Compound & Space group & Case & Theory & Mean of the two principal surface stresses (tension positive) [N/m] \\
\hline
stannite Cu$_{2}$HgSnS$_{4}$ & - & (001)-oriented surface, half a layer of Cu termination above 2 S & r²SCAN & -0.1 \\
Sn$_{3}$Te$_{2}$Se & P$\bar{3}$m1, #164 & (10$\bar{1}$0)-oriented surface, Sn (out of SnTe) termination above Te (out of SnTe) and SnSe & r2SCAN+rVV10 & 0.1 \\
GdTi$_{2}$O$_{5}$ & Pbam, #55 & (101)-oriented surface, Ti termination above GdO$_{2}$, pattern: 2 of 2 that end so & r2SCAN+U & -0.3 \\
CaAg$_{2}$ & Imma, #74 & (101)-oriented surface, Ca termination above 2 Ag & r²SCAN & 0.3 \\
CaInAlS$_{4}$ & Cmcm, #63 & (001)-oriented surface, half a layer of Ca termination above S & r²SCAN & 1.2 \\
Ti & Fmmm & (001) surface, ending in Ti over Ti & r²SCAN & -0.9 \\
chalcopyrite TlCuS2 & I-42d & (101) surface, ending in half a plane of S over Tl & r²SCAN & 0.8 \\
Zn$_{4}$Ta$_{2}$O$_{9}$ & P$\bar{3}$c1, #165 & (10$\bar{1}$0)-oriented surface, Zn$_{2}$O$_{2}$ termination above O & r²SCAN & -0.4 \\
YWN$_{3}$ & P2$_{1}$/m, #11 & (001)-oriented surface, N termination above W & r²SCAN & 3.5 \\
Ru$_{3}$Al$_{2}$B$_{2}$ & Cmmm, #65 & (111)-oriented surface, B termination above Ru & r²SCAN & 4.6 \\
Zr$_{6}$TiBi$_{2}$ & P$\bar{6}$2m, #189 & (10$\bar{1}$0)-oriented surface, Zr termination above Bi & r²SCAN & 0.8 \\
La$_{2}$MnIr$_{3}$ & R$\bar{3}$m, #166 & (10$\bar{1}$1)-oriented surface, half a layer of Ir termination above La & r²SCAN & 2.7 \\
cubic Laves phase EuPt$_{2}$ & - & (111)-oriented surface, half a layer of Pt termination above Eu & r²SCAN & 2.3 \\
SrCa$_{6}$Ag$_{2}$ & C2/m, #12 & (001)-oriented surface, half a layer of Sr termination above Ca & r²SCAN & 0.3 \\
SrPd$_{2}$Al$_{5}$ & Immm, #71 & (103)-oriented surface, Pd termination above 2 Al & r²SCAN & 0.5 \\
LaMoAsO & P4/nmm, #129 & (102)-oriented surface, MoO termination above As & r²SCAN & -0.1 \\